First-principles data

## amorphous InGaZnO4, O atom (neighbours Ga at 1.89 Å (which has 4 O), Zn at 1.98 Å (4 O), Zn at 2.07 Å (4 O), In at 2.24 Å (5 O); 3.23 Å from the defect) at an O vacancy (charge +2; the missing O was bonded to 1 In, 1 Ga and 1 Zn; nearest metals Zn at 2.0 Å, Ga at 2.3 Å, In at 2.5 Å, Ga at 3.1 Å and Ga at 3.3 Å)
LAK on r2SCAN geometries results
remark: such values missed their lab check; a learned potential made the glass
nuclear quadrupole coupling constant C_Q of ¹⁷O: -1.79 MHz
electric-field-gradient (EFG) asymmetry η: 0.46

## In-Ga-Zn oxide (amorphous, 4:1:1 metal atomic ratio), O atom (bonded to 2 In, 1 Ga and 1 Zn at 1.92 to 2.53 Å), quenched, defect-free, sample ID 4
HSE06 on r2SCAN geometries results
remark: such values missed their lab check; a learned potential made the glass
nuclear quadrupole coupling constant C_Q of ¹⁷O: 3.07 MHz

## In-Ga-Zn oxide (amorphous, 4:2:3 metal atomic ratio), O atom (bonded to 3 In and 1 Ga; 2.79 Å from the defect) at an O vacancy (charge +2; the missing O was bonded to 3 In and 1 Ga; nearest metals In at 2.0 Å, In at 2.4 Å, In at 2.7 Å, Ga at 2.9 Å and In at 3.2 Å)
LAK on r2SCAN geometries results
remark: such values missed their lab check; a learned potential made the glass
nuclear quadrupole coupling constant C_Q of ¹⁷O: -2.49 MHz

## In-Ga-Zn oxide (amorphous, 2:1:1 metal atomic ratio), O atom (bonded to 3 In and 1 Zn; 3.82 Å from the defect) at an O vacancy (charge +2; the missing O was bonded to 2 In and 2 Zn; nearest metals Zn at 1.8 Å, Zn at 2.1 Å, In at 2.3 Å, In at 2.7 Å and Ga at 3.3 Å)
DFT-r2SCAN results
remark: such values missed their lab check; a learned potential made the glass; includes a lasting rearrangement of the glass
nuclear quadrupole coupling constant C_Q of ¹⁷O: 3.74 MHz
electric-field-gradient (EFG) asymmetry η: 0.73

## In-Ga-Zn oxide (amorphous, 2:3:1 metal atomic ratio), O atom (neighbours Ga at 1.81 Å (which has 4 O), Ga at 1.87 Å (3 O), In at 2.24 Å (5 O); 2.45 Å from the defect) at an O vacancy holding one H (charge +1; as H on metal; the missing O was bonded to 2 In and 1 Ga; nearest metals Ga at 1.7 Å, In at 2.1 Å, In at 3.3 Å, In at 3.5 Å and Ga at 3.6 Å)
DFT-r2SCAN results
remark: such values missed their lab check; a learned potential made the glass
nuclear quadrupole coupling constant C_Q of ¹⁷O: 5.59 MHz
electric-field-gradient (EFG) asymmetry η: 0.36

## In-Ga-Zn oxide (amorphous, 1:2:1 metal atomic ratio), O atom (bonded to 4 In at 2.05 to 2.28 Å), quenched, defect-free, sample ID 3
r2SCAN with semicore states results
remark: such values missed their lab check; a learned potential made the glass
nuclear quadrupole coupling constant C_Q of ¹⁷O: 1.94 MHz

## In-Ga-Zn oxide (amorphous, 2:2:1 metal atomic ratio), O atom (bonded to 2 In, 1 Ga and 1 Zn; 3.80 Å from the defect) at interstitial H (charge -1; as a hydroxyl; nearest metals Zn at 2.6 Å, In at 2.7 Å, In at 2.8 Å, In at 3.0 Å and Ga at 3.2 Å)
HSE06 on r2SCAN geometries results
remark: such values missed their lab check; a learned potential made the glass; metals trap two of the electrons, and in HSE06 such forms are almost never as stable as charge +1; includes a lasting rearrangement of the glass
nuclear quadrupole coupling constant C_Q of ¹⁷O: 2.54 MHz

## a-InZnO (In:Zn = 1:1), O atom (bonded to 2 In and 2 Zn; 3.99 Å from the defect) at interstitial H (charge -1; as H on metal; nearest metals In at 2.0 Å, In at 2.0 Å, Zn at 2.8 Å, In at 2.9 Å and In at 3.8 Å)
LAK on r2SCAN geometries results
remark: such values missed their lab check; a learned potential made the glass; usually not the lowest form at this charge
nuclear quadrupole coupling constant C_Q of ¹⁷O: 2.46 MHz